Computed values

W2Ti2Si3Ge in No. 25 was studied in DFT-LDA, where its N(E) within ~0.2 eV of E_F equals 0.416 states/eV per atom.
TiRuTe (titanium ruthenium telluride) in No. 216 was studied in DFT (PBE), where its calculated minimum direct band gap equals 1.161 eV.
Within PET-OMAD-S (machine-learned potential), HfSi3O8 in No. 5 is found to have an atomic volume of 18.0 A^3/atom.
Al3As2Sb in Cm was studied in PET-OMAD-S (machine-learned potential), where its formation energy from the elements equals -0.30 eV/atom.